scandium aluminum nitride (Sc2AlN3) [Cmcm] by HSE06 hybrid DFT -> electron effective mass 0.32 m_0
scandium niobium oxide (ScNbO4) [Cmc21] by HSE06 hybrid DFT -> electron effective mass 1.42 m_0
CdZnGe2Sb4 [I-4] by HSE06 hybrid DFT (remark: doubtful: the gap is so narrow that the bands may be inverted) -> electron effective mass 0.02 m_0
Ga4GeSb2Te [I-42m] by r2SCAN+D3(BJ) (remark: doubtful) -> electron effective mass 0.04 m_0
Hg2I4BrCl [P1] by DFT-LDA -> electron effective mass 0.43 m_0
NaAgC2 [P4/mmm] by DFT (PBEsol) -> electron effective mass 0.34 m_0
lithium gallium selenide (LiGaSe2) [P3m1] by r2SCAN meta-GGA -> electron effective mass 0.14 m_0
magnesium scandium tantalum oxide (Mg2ScTaO6) [R3] by AM05 -> electron effective mass 1.71 m_0
RbNaAuBi intermetallic [Ama2] by r2SCAN meta-GGA (remark: doubtful: two programs disagree under PBEsol) -> electron effective mass 0.37 m_0
HfSi3C4 [P-4m2] by GFN1-xTB (tight binding) -> electron effective mass 0.78 m_0
mercury indium tin iodide (HgIn2SnI4) [C2/m] by r2SCAN meta-GGA -> electron effective mass 0.32 m_0
LaAsO3 [R3m] by r2SCAN meta-GGA -> electron effective mass 1.03 m_0
Ba5SrB2P2O6 [P-6m2] by r2SCAN meta-GGA -> electron effective mass 0.95 m_0
Zr2Co2BiSb [P-4m2], 1 + 1 superlattice by r2SCAN meta-GGA (remark: doubtful) -> electron effective mass 1.57 m_0
Cu2CdSiS3Se [Cm] by DFT (PBEsol) -> electron effective mass 0.15 m_0
Cu2ScAlS3Se [P1] by HSE06 hybrid DFT (remark: doubtful) -> electron effective mass 0.68 m_0